Relaxed structures from a DFT study of interstitial O near the interface of SiO2 on Si(001) (model 2)

They can include metastable forms and reference structures, such as a clean host or a free molecule. Learned potentials proposed many of the starting structures, and made any amorphous part.

A periodic cell (H6O85Si167, charge -1, net moment 1 μB), relaxed in r2SCAN:
258
Lattice="12.1738 0 0 0 12.1738 0 0.0833 -0.0539 29.9199" pbc="T T T"
H 12.15 8.162 0.06
Si 9.094 6.918 0.207
Si 7.015 10.695 0.481
Si 4.159 5.182 0.669
O 7.872 7.887 0.678
Si 0.942 0.361 0.812
O 8.648 5.539 0.934
Si 10.033 2.979 1.109
O 3.992 6.753 1.057
Si 11.186 7.727 1.085
O 2.047 11.369 1.142
H 3.501 1.188 1.18
Si 4.89 1.715 1.176
Si 0.026 4.052 1.15
Si 10.914 11.6 1.264
Si 7.33 8.823 1.928
O 3.008 9.048 1.874
Si 6.141 0.008 2.165
Si 1.128 2.304 2.278
Si 8.742 4.574 2.255
Si 4.736 3.693 2.377
Si 12.07 6.014 2.431
Si 3.586 7.601 2.392
Si 2.527 10.511 2.446
Si 9.923 1.109 2.485
Si 11.007 9.617 2.471
Si 6.734 4.239 3.536
Si 5.608 7.978 3.515
Si 7.916 0.621 3.612
Si 9.039 9.16 3.62
Si 4.364 11.46 3.601
Si 2.951 2.96 3.679
Si 1.817 6.629 3.671
Si 10.296 5.436 3.821
Si 0.65 10.183 3.828
Si 11.65 1.785 3.867
Si 6.133 6.095 4.899
Si 3.675 1.122 4.972
Si 7.312 2.441 4.982
Si 2.398 4.803 5.044
Si 9.651 7.325 5.045
Si 4.945 9.688 5.018
Si 8.492 10.968 5.012
Si 0.058 12.077 5.122
Si 10.978 3.627 5.158
Si 1.238 8.382 5.153
Si 5.486 1.801 6.345
Si 4.291 5.454 6.311
Si 1.896 0.532 6.423
Si 9.113 3.004 6.423
Si 7.864 6.674 6.404
Si 11.514 7.862 6.431
Si 3.107 9.064 6.403
Si 6.709 10.336 6.408
Si 10.339 11.517 6.398
Si 0.623 4.246 6.486
Si 6.097 -0.011 7.743
Si 4.883 3.632 7.718
Si 9.743 1.169 7.765
Si 1.253 2.374 7.775
Si 8.503 4.845 7.767
Si 12.145 6.064 7.822
Si 3.682 7.246 7.752
Si 7.284 8.504 7.77
Si 10.944 9.706 7.779
Si 2.482 10.89 7.78
Si 7.922 0.565 9.117
Si 11.585 1.76 9.126
Si 3.068 3.018 9.123
Si 6.687 4.229 9.13
Si 1.832 6.695 9.13
Si 5.467 7.897 9.138
Si 9.113 9.1 9.127
Si 0.619 10.314 9.125
Si 4.291 11.551 9.127
Si 10.319 5.44 9.161
Si 3.665 1.185 10.503
Si 7.289 2.372 10.474
Si 10.945 3.582 10.477
Si 2.441 4.856 10.467
Si 6.098 6.081 10.485
Si 9.726 7.299 10.497
Si 1.222 8.517 10.519
Si 4.871 9.739 10.5
Si 8.527 10.926 10.498
Si 12.193 12.118 10.523
Si 9.114 2.949 11.828
Si 0.6 4.237 11.806
Si 4.27 5.471 11.829
Si 1.854 0.556 11.892
Si 5.482 1.778 11.877
Si 7.909 6.719 11.862
Si 11.54 7.924 11.869
Si 3.041 9.175 11.878
Si 6.696 10.353 11.854
Si 10.358 11.492 11.886
Si 8.497 4.817 13.106
Si 9.704 1.126 13.229
Si 1.244 2.431 13.164
Si 4.899 3.646 13.187
Si 12.119 6.058 13.15
Si 3.683 7.326 13.156
Si 7.346 8.587 13.237
Si 10.972 9.709 13.34
Si 6.033 12.115 13.276
Si 2.425 10.934 13.365
Si 1.796 6.736 14.4
Si 11.585 1.792 14.474
Si 3.083 3.031 14.522
Si 6.732 4.268 14.54
Si 10.263 5.419 14.486
Si 5.509 7.953 14.531
Si 7.86 0.517 14.621
Si 9.126 9.161 14.727
Si 0.59 10.339 14.784
Si 4.266 11.493 14.764
Si 2.54 4.98 15.709
Si 10.949 3.594 15.811
Si 6.338 6.197 15.842
Si 7.387 2.452 15.87
Si 9.393 7.106 15.893
Si 12.138 0.139 16.036
Si 3.672 1.273 15.984
Si 1.151 8.345 16
Si 4.853 9.566 16.136
Si 8.475 10.984 16.182
O 7.858 6.644 16.453
Si 0.605 4.476 16.957
Si 4.205 6.031 17.068
Si 5.564 1.996 17.232
Si 9.323 2.599 17.231
Si 11.476 7.28 17.159
Si 10.09 0.276 17.275
Si 3.201 8.237 17.331
Si 1.794 0.896 17.353
O 12.121 5.845 17.615
Si 6.733 9.963 17.572
O 5.272 3.318 18.136
H 2.154 11.938 18.244
O 6.095 0.862 18.261
Si 1.438 2.981 18.513
O 11.319 8.065 18.563
O 9.063 3.338 18.697
Si 4.232 4.402 18.747
O 2.995 8.591 18.927
Si 6.028 11.629 19.049
O 2.845 3.611 19.079
O 9.893 10.166 19.176
Si 7.264 8.39 19.374
Si 10.479 11.655 19.431
O 6.226 7.127 19.473
O 8.82 7.853 19.452
Si 10.23 8.65 19.584
O 4.528 11.477 19.648
O 0.391 2.852 19.741
O 12.05 11.677 19.879
O 4.832 4.968 20.136
Si 8.839 3.2 20.309
O 7.076 11.672 20.286
Si 2.951 8.415 20.547
O 7.854 1.957 20.6
H 7.026 9.191 20.594
O 9.642 0.072 20.687
Si 5.364 6.401 20.67
O 2.306 0.082 20.802
O 10.272 2.914 20.999
O 8.149 4.478 21.018
O 4.071 7.328 21.009
O 1.449 8.019 20.997
O 10.969 8.706 21.006
Si 3.664 11.378 21.014
Si 8.111 0.44 21.09
Si 11.861 2.749 21.189
O 3.306 9.822 21.248
Si 0.738 12.117 21.197
O 0.121 1.314 21.789
O 11.727 6.416 21.805
Si 12.192 7.96 21.768
O 6.325 6.082 21.93
O 0.176 3.886 22.198
O 0.678 10.981 22.314
O 4.537 11.92 22.251
Si 7.286 4.838 22.37
H 7.934 0.281 22.533
O 6.445 3.566 22.897
Si 12.055 5.294 22.914
O 0.083 8.667 23.23
O 8.316 5.229 23.572
Si 12.221 10.251 23.599
O 1.209 5.788 23.656
Si 4.578 0.156 23.824
O 10.728 10.848 23.795
O 4.86 1.731 23.918
O 10.88 5.229 24
O 8.093 7.639 23.985
Si 5.929 2.898 24.308
O 3.133 11.948 24.446
Si 9.481 4.761 24.61
O 5.732 11.511 24.6
O 9.538 3.147 24.726
O 8.204 10.598 24.651
O 5.942 6.276 24.796
O 0.955 10.538 24.907
O 7.195 2.059 24.962
O 6.229 8.981 25.049
Si 9.683 11.127 25.002
O 3.261 5.463 25.087
Si 6.904 7.516 25.13
O 9.496 0.554 25.227
Si 1.678 5.458 25.159
O 5.262 3.968 25.274
Si 6.738 10.484 25.316
Si 8.724 1.965 25.473
O 1.097 3.971 25.532
Si 2.423 10.945 25.493
Si 4.72 5.691 25.748
O 3.331 9.641 25.713
O 9.28 5.411 26.081
O 1.086 6.606 26.142
H 3.734 2.965 26.164
O 10.264 10.222 26.211
O 4.426 7.352 26.359
O 3.028 2.394 26.512
O 7.531 7.277 26.625
Si 1.512 2.899 26.684
O 0.598 1.533 26.791
Si 3.764 8.655 26.947
O 6.837 10.747 26.927
O 2.228 11.659 26.933
O 8.754 2.239 27.065
O 4.739 5.19 27.311
Si 8.337 6.023 27.254
Si 1.051 7.427 27.532
O 11.976 8.501 27.482
Si 11.122 9.889 27.534
Si 0.972 0.194 27.657
O 7.345 4.844 27.761
O 2.396 8.29 27.779
O 12.024 11.211 27.804
O 5.598 2.818 28.013
O 4.704 9.588 27.956
O 1.254 3.697 28.064
Si 5.834 4.421 28.158
Si 5.836 10.722 28.233
O 5.282 0.104 28.313
O 9.416 0.138 28.494
Si 8.83 1.646 28.544
O 9.19 6.581 28.525
O 0.94 6.274 28.703
O 10.022 9.769 28.748
Si 5.788 1.523 28.962
O 1.286 0.703 29.172
Si 1.352 4.777 29.235
O 7.392 1.473 29.254
O 9.707 2.655 29.455
Si 9.408 11.066 29.567
O 5.577 4.903 29.693
O 2.889 4.731 29.793

A periodic cell (H6O85Si167), relaxed in r2SCAN:
258
Lattice="12.1738 0 0 0 12.1738 0 0.0833 -0.0539 29.9199" pbc="T T T"
H 12.17 8.155 0.071
Si 9.102 6.899 0.197
Si 6.996 10.689 0.461
Si 4.159 5.176 0.651
O 7.894 7.888 0.676
Si 0.935 0.352 0.801
O 8.641 5.544 0.965
Si 10.028 2.969 1.093
Si 0.024 4.044 1.126
O 3.996 6.745 1.062
Si 11.189 7.713 1.076
H 3.494 1.183 1.202
Si 4.885 1.71 1.17
O 2.034 11.359 1.155
Si 10.905 11.589 1.265
Si 7.331 8.824 1.902
O 2.996 9.035 1.9
Si 6.137 -0.003 2.154
Si 1.123 2.298 2.267
Si 8.74 4.56 2.261
Si 4.734 3.688 2.368
Si 12.07 5.998 2.423
Si 3.589 7.588 2.39
Si 9.912 1.095 2.484
Si 10.993 9.596 2.465
Si 2.518 10.503 2.451
Si 6.728 4.223 3.537
Si 5.616 7.965 3.525
Si 7.907 0.609 3.615
Si 9.027 9.146 3.631
Si 4.366 11.456 3.604
Si 2.95 2.95 3.668
Si 1.808 6.606 3.677
Si 10.303 5.42 3.825
Si 0.628 10.177 3.836
Si 11.646 1.784 3.858
Si 6.135 6.08 4.901
Si 3.672 1.113 4.972
Si 7.307 2.428 4.986
Si 2.404 4.783 5.046
Si 9.648 7.306 5.041
Si 4.939 9.674 5.015
Si 8.482 10.955 5.016
Si 1.234 8.364 5.146
Si 0.041 12.069 5.123
Si 10.982 3.615 5.165
Si 5.482 1.794 6.348
Si 4.287 5.445 6.314
Si 1.89 0.532 6.419
Si 9.108 2.998 6.423
Si 7.856 6.667 6.413
Si 11.501 7.854 6.436
Si 3.093 9.058 6.406
Si 6.699 10.331 6.418
Si 10.329 11.512 6.408
Si 0.623 4.24 6.491
Si 4.883 3.624 7.721
Si 9.735 1.165 7.77
Si 1.254 2.366 7.78
Si 8.505 4.838 7.769
Si 12.15 6.058 7.824
Si 3.676 7.234 7.753
Si 7.276 8.495 7.775
Si 10.936 9.694 7.784
Si 2.468 10.88 7.78
Si 6.085 12.155 7.751
Si 7.915 0.564 9.122
Si 11.581 1.761 9.126
Si 3.066 3.018 9.125
Si 6.681 4.229 9.132
Si 1.823 6.699 9.136
Si 5.451 7.897 9.144
Si 9.1 9.1 9.136
Si 0.612 10.312 9.131
Si 4.278 11.551 9.131
Si 10.312 5.442 9.163
Si 3.659 1.183 10.507
Si 7.285 2.373 10.475
Si 10.947 3.582 10.476
Si 2.439 4.853 10.467
Si 6.095 6.078 10.486
Si 9.724 7.295 10.503
Si 1.216 8.513 10.528
Si 4.857 9.731 10.509
Si 8.518 10.924 10.505
Si 12.185 12.116 10.525
Si 9.108 2.955 11.827
Si 0.595 4.243 11.807
Si 4.258 5.477 11.831
Si 1.848 0.56 11.893
Si 5.478 1.782 11.88
Si 7.895 6.724 11.865
Si 11.53 7.933 11.875
Si 3.026 9.181 11.891
Si 6.684 10.357 11.858
Si 10.353 11.494 11.887
Si 8.494 4.821 13.105
Si 9.7 1.128 13.226
Si 1.242 2.434 13.163
Si 4.896 3.652 13.184
Si 12.116 6.062 13.151
Si 3.679 7.324 13.167
Si 7.341 8.588 13.243
Si 10.965 9.714 13.347
Si 6.026 12.118 13.279
Si 2.416 10.941 13.375
Si 1.78 6.748 14.409
Si 11.582 1.796 14.472
Si 3.076 3.038 14.525
Si 6.721 4.277 14.542
Si 10.257 5.428 14.483
Si 5.499 7.967 14.538
Si 7.857 0.521 14.621
Si 9.119 9.173 14.733
Si 0.582 10.351 14.792
Si 4.261 11.504 14.77
Si 2.551 4.991 15.709
Si 10.95 3.6 15.798
Si 6.336 6.206 15.845
Si 7.386 2.458 15.86
Si 9.391 7.115 15.896
Si 12.13 0.148 16.043
Si 3.668 1.282 15.99
Si 1.146 8.357 16.011
Si 4.853 9.579 16.145
Si 8.465 10.991 16.194
O 7.856 6.648 16.444
Si 0.604 4.477 16.952
Si 4.202 6.044 17.075
Si 5.567 2.006 17.237
Si 9.322 2.605 17.223
Si 11.471 7.288 17.166
Si 10.084 0.281 17.285
Si 3.202 8.252 17.342
Si 1.788 0.904 17.36
O 12.121 5.848 17.595
Si 6.729 9.966 17.588
O 5.285 3.335 18.128
O 6.101 0.863 18.247
H 2.158 11.943 18.241
Si 1.438 2.99 18.526
O 11.315 8.059 18.569
O 9.062 3.356 18.669
Si 4.242 4.41 18.756
O 3.004 8.603 18.929
O 2.856 3.611 19.061
Si 6.02 11.64 19.058
O 9.903 10.166 19.159
Si 7.266 8.389 19.397
Si 10.478 11.653 19.447
O 6.221 7.134 19.475
O 8.822 7.859 19.452
Si 10.232 8.654 19.597
O 4.518 11.506 19.645
O 0.389 2.888 19.744
O 12.051 11.69 19.872
O 4.825 4.986 20.137
Si 8.825 3.21 20.286
O 7.075 11.67 20.285
O 7.859 1.947 20.545
Si 2.955 8.43 20.558
H 7.029 9.202 20.607
O 9.637 0.058 20.699
Si 5.369 6.412 20.689
O 2.299 0.098 20.796
O 10.259 2.923 20.97
O 8.106 4.477 20.967
O 4.076 7.344 21.012
O 1.451 8.034 20.987
O 10.98 8.72 21.008
Si 3.66 11.401 21.021
Si 8.105 0.447 21.09
Si 11.845 2.769 21.193
O 3.31 9.842 21.243
Si 0.733 12.131 21.2
O 0.109 1.329 21.774
O 11.742 6.425 21.806
Si 12.2 7.968 21.775
O 6.335 6.087 21.933
O 0.149 3.897 22.21
O 0.671 10.996 22.314
O 4.533 11.949 22.25
Si 7.274 4.813 22.356
H 7.916 0.318 22.532
O 6.378 3.555 22.833
Si 12.056 5.312 22.932
O 0.107 8.677 23.231
O 8.339 5.068 23.535
O 1.234 5.787 23.646
Si 12.213 10.258 23.599
Si 4.574 0.164 23.835
O 10.715 10.836 23.783
O 4.87 1.732 23.954
O 10.894 5.269 24.024
O 8.258 7.632 24.121
Si 5.955 2.906 24.286
O 3.113 11.966 24.434
Si 9.497 4.758 24.616
O 8.181 10.65 24.643
O 5.701 11.488 24.607
O 9.642 3.145 24.784
O 5.99 6.32 24.817
O 7.262 2.076 24.876
O 0.938 10.559 24.911
Si 9.672 11.123 24.99
O 3.311 5.418 25.058
Si 1.729 5.451 25.141
Si 7.034 7.537 25.115
O 6.226 8.967 25.136
O 9.541 0.554 25.232
O 5.341 3.976 25.283
Si 6.728 10.47 25.316
Si 8.767 1.967 25.453
O 1.125 3.971 25.522
Si 2.415 10.958 25.482
Si 4.763 5.726 25.731
O 3.319 9.655 25.697
O 9.267 5.393 26.089
O 1.147 6.599 26.135
H 3.743 2.957 26.157
O 10.249 10.219 26.207
O 4.348 7.337 26.34
O 3.043 2.397 26.535
Si 1.522 2.898 26.672
O 7.503 7.265 26.699
O 0.602 1.536 26.79
Si 3.751 8.661 26.922
O 6.839 10.799 26.93
O 2.229 11.663 26.931
O 8.711 2.208 27.058
O 4.784 5.213 27.301
Si 8.336 6.016 27.257
Si 1.067 7.435 27.511
O 11.973 8.489 27.465
Si 11.122 9.877 27.509
Si 0.966 0.189 27.641
O 7.386 4.814 27.815
O 2.386 8.327 27.786
O 12.02 11.203 27.801
O 4.701 9.587 27.939
O 5.596 2.816 28.017
O 1.248 3.693 28.059
Si 5.857 4.421 28.144
Si 5.815 10.731 28.197
O 5.24 0.1 28.334
O 9.423 0.13 28.506
Si 8.808 1.629 28.531
O 9.226 6.546 28.535
O 0.946 6.285 28.697
O 10.035 9.754 28.746
Si 5.776 1.517 28.95
O 1.274 0.691 29.169
Si 1.352 4.786 29.208
O 7.377 1.432 29.258
O 9.681 2.638 29.455
Si 9.408 11.044 29.547
O 5.574 4.886 29.692
O 2.876 4.732 29.803

A periodic cell (H6O85Si167), relaxed in r2SCAN:
258
Lattice="12.1738 0 0 0 12.1738 0 0.0833 -0.0539 29.9199" pbc="T T T"
H 12.07 8.176 0.065
Si 9.025 6.967 0.279
Si 7.005 10.75 0.563
Si 4.095 5.253 0.697
O 7.798 7.92 0.75
Si 0.926 0.41 0.836
O 8.59 5.563 0.955
H 3.508 1.232 1.149
Si 10.05 3.006 1.115
O 3.867 6.809 1.076
Si 11.136 7.759 1.125
Si 4.893 1.764 1.236
Si 0.009 4.096 1.24
O 2.036 11.424 1.159
Si 10.9 11.643 1.272
O 2.978 9.103 1.899
Si 7.284 8.866 1.999
Si 6.135 0.063 2.227
Si 1.125 2.336 2.313
Si 8.724 4.582 2.26
Si 4.728 3.76 2.391
Si 3.532 7.655 2.432
Si 9.915 1.146 2.499
Si 12.043 6.068 2.48
Si 10.984 9.662 2.487
Si 2.506 10.566 2.47
Si 5.569 8.007 3.539
Si 7.922 0.662 3.648
Si 6.729 4.27 3.553
Si 9.025 9.198 3.648
Si 4.347 11.497 3.628
Si 2.949 3.002 3.694
Si 1.788 6.674 3.713
Si 10.266 5.457 3.84
Si 0.631 10.223 3.843
Si 11.642 1.811 3.889
Si 6.125 6.125 4.91
Si 3.674 1.162 4.986
Si 7.306 2.476 5.004
Si 4.93 9.721 5.037
Si 8.49 11.001 5.037
Si 2.387 4.837 5.059
Si 9.634 7.351 5.057
Si 0.048 12.107 5.141
Si 10.97 3.654 5.171
Si 1.219 8.428 5.176
Si 4.289 5.472 6.313
Si 1.895 0.56 6.426
Si 5.487 1.823 6.358
Si 9.112 3.029 6.436
Si 7.855 6.698 6.413
Si 11.5 7.883 6.439
Si 3.099 9.09 6.413
Si 6.705 10.356 6.415
Si 10.337 11.54 6.415
Si 0.617 4.267 6.494
Si 6.102 0.007 7.744
Si 4.885 3.653 7.719
Si 3.681 7.263 7.745
Si 9.745 1.191 7.771
Si 1.256 2.396 7.775
Si 8.504 4.868 7.771
Si 12.145 6.086 7.822
Si 7.283 8.524 7.772
Si 10.943 9.724 7.785
Si 2.486 10.916 7.778
Si 7.928 0.576 9.115
Si 11.594 1.771 9.121
Si 3.075 3.031 9.116
Si 6.692 4.238 9.127
Si 1.838 6.71 9.12
Si 5.469 7.9 9.126
Si 9.115 9.111 9.124
Si 0.629 10.325 9.114
Si 4.301 11.559 9.117
Si 10.325 5.453 9.157
Si 3.684 1.192 10.481
Si 7.299 2.38 10.467
Si 10.956 3.592 10.463
Si 2.451 4.872 10.451
Si 6.107 6.087 10.473
Si 9.737 7.31 10.489
Si 1.238 8.531 10.506
Si 4.876 9.736 10.477
Si 8.537 10.935 10.487
Si 0.037 12.124 10.507
Si 9.133 2.945 11.808
Si 0.617 4.242 11.781
Si 4.28 5.478 11.812
Si 7.922 6.715 11.842
Si 11.56 7.93 11.848
Si 6.701 10.341 11.821
Si 1.886 0.549 11.861
Si 5.493 1.78 11.861
Si 3.061 9.174 11.865
Si 10.382 11.485 11.858
Si 1.287 2.428 13.111
Si 8.523 4.813 13.079
Si 12.145 6.064 13.121
Si 3.704 7.327 13.146
Si 9.736 1.113 13.193
Si 4.908 3.652 13.161
Si 7.361 8.582 13.204
Si 6.031 12.094 13.232
Si 10.997 9.708 13.318
Si 2.457 10.933 13.343
Si 11.65 1.762 14.408
Si 10.3 5.41 14.449
Si 1.818 6.723 14.381
Si 7.878 0.454 14.538
Si 3.095 3.036 14.498
Si 6.751 4.261 14.494
Si 5.537 7.957 14.513
Si 9.147 9.13 14.684
Si 0.631 10.322 14.75
Si 4.285 11.502 14.755
Si 7.398 2.387 15.74
Si 11.043 3.575 15.718
Si 2.559 4.975 15.703
Si 6.375 6.19 15.802
Si 9.423 7.087 15.862
Si 12.203 0.118 15.984
Si 3.689 1.296 15.969
Si 1.175 8.332 15.971
Si 4.878 9.572 16.125
Si 8.493 10.94 16.126
O 7.889 6.631 16.424
Si 9.389 2.483 16.968
Si 0.63 4.472 16.976
Si 4.255 6.04 17.019
Si 11.495 7.28 17.131
Si 10.14 0.2 17.163
Si 5.613 2.011 17.171
Si 3.226 8.22 17.288
Si 1.816 0.904 17.351
O 12.121 5.841 17.609
Si 6.757 9.976 17.567
O 5.456 3.389 18.031
O 6.036 0.877 18.245
H 2.19 11.938 18.227
O 9.115 3.207 18.412
Si 1.541 3.005 18.534
O 11.334 8.107 18.515
Si 4.375 4.413 18.676
O 2.998 8.513 18.894
O 3.024 3.556 18.951
Si 6.031 11.65 19.036
O 9.888 10.187 19.197
O 8.842 7.864 19.426
Si 7.297 8.425 19.382
Si 10.485 11.681 19.367
O 6.261 7.171 19.564
Si 10.247 8.663 19.551
O 4.536 11.402 19.629
O 12.051 11.699 19.843
O 0.704 3.015 19.92
Si 8.983 3.21 20.005
O 4.939 4.942 20.101
O 8.397 4.729 20.303
O 7.05 11.811 20.292
O 7.92 2.123 20.545
Si 2.931 8.325 20.503
O 9.636 0.167 20.582
H 7.109 9.267 20.588
O 10.4 2.911 20.69
Si 5.384 6.379 20.689
O 2.314 0.032 20.806
Si 8.131 0.585 21.021
O 4.046 7.249 21.005
O 1.434 7.913 20.952
O 10.981 8.683 20.979
Si 3.647 11.282 20.972
Si 11.92 2.778 21.186
O 3.245 9.741 21.2
Si 0.733 12.112 21.171
O 8.66 4.853 21.744
Si 12.188 7.91 21.731
O 0.131 1.316 21.759
O 11.692 6.377 21.8
O 6.269 6.061 22.022
O 4.537 11.725 22.237
O 0.625 10.981 22.295
O 12.125 3.833 22.375
H 7.991 0.457 22.473
Si 7.273 4.954 22.645
O 6.538 3.519 22.837
Si 11.881 5.301 22.976
O 0.104 8.63 23.191
Si 12.206 10.209 23.568
Si 4.59 0.014 23.778
O 4.962 1.58 23.752
O 1.033 5.764 23.76
O 10.695 10.753 23.807
O 10.649 5.399 24.004
Si 6.069 2.671 24.146
O 7.998 5.313 24.055
O 3.137 11.923 24.442
O 5.704 11.398 24.628
O 9.53 3.213 24.786
Si 9.378 4.83 24.785
O 8.192 10.628 24.793
O 7.302 1.892 24.866
O 0.956 10.496 24.874
O 5.476 6.365 24.971
O 6.296 8.869 24.96
Si 9.707 11.106 25.04
O 5.394 3.734 25.148
O 3.138 5.189 25.065
O 9.629 0.552 25.231
Si 1.554 5.39 25.224
Si 6.707 10.38 25.36
Si 8.811 1.934 25.468
Si 4.649 5.096 25.547
Si 2.373 10.982 25.504
O 0.864 3.971 25.651
Si 6.011 7.587 25.887
O 3.3 9.714 25.9
O 1.209 6.62 26.223
O 10.297 10.207 26.247
O 9.331 5.435 26.285
O 2.854 2.466 26.523
O 7.368 7.191 26.67
Si 1.321 2.905 26.79
O 0.399 1.55 26.86
O 2.12 11.761 26.895
O 4.862 7.929 26.975
O 6.641 10.528 26.991
O 8.747 2.229 27.052
H 3.564 2.61 27.159
O 4.681 5.178 27.163
Si 8.263 6.029 27.344
Si 3.714 9.004 27.307
O 11.989 8.507 27.528
Si 1.06 7.434 27.614
Si 11.101 9.879 27.599
Si 0.878 0.226 27.699
O 7.275 4.815 27.789
O 2.405 8.293 27.934
O 11.988 11.203 27.9
O 5.402 2.918 28.093
O 1.145 3.687 28.177
Si 5.738 4.511 28.176
O 5.496 0.298 28.276
O 4.385 10.07 28.341
Si 5.81 10.868 28.372
O 9.254 0.154 28.524
Si 8.853 1.724 28.565
O 9.072 6.664 28.592
O 0.906 6.282 28.762
O 9.968 9.787 28.779
Si 5.841 1.679 29.057
O 1.271 0.744 29.187
O 7.433 1.834 29.324
Si 1.298 4.79 29.326
O 9.861 2.648 29.425
O 5.478 5.119 29.641
Si 9.367 11.094 29.61
O 2.865 4.729 29.79
